Computed values

| crystal | system | functional | remark | ΔEB(O 1s, initial state) with respect to the pristine-film O average [eV] | initial-state O 1s core-level binding energy shift relative to the same atom in the defect-free structure [eV] |
|---|---|---|---|---|---|
| amorphous InGaZnO4 (cooled at 3 K/ps) | O atom (bonded to 1 In, 1 Ga and 1 Zn; to 2 In, 1 Ga and 1 Zn without the defect; 3.51 Å from the defect) at interstitial H (charge -1; as a hydroxyl; nearest metals Zn at 2.5 Å, Zn at 2.6 Å, Ga at 2.7 Å, Zn at 2.8 Å and Ga at 3.2 Å) | r2SCAN | not checked against measurements; a learned potential made the glass; metals trap two of the electrons, and in HSE06 such forms are almost never as stable as charge +1; includes a lasting rearrangement of the glass; without the cell's charged background, about 0.2 eV higher per unit of positive charge; with the core hole its sign may differ | -0.58 | -0.77 |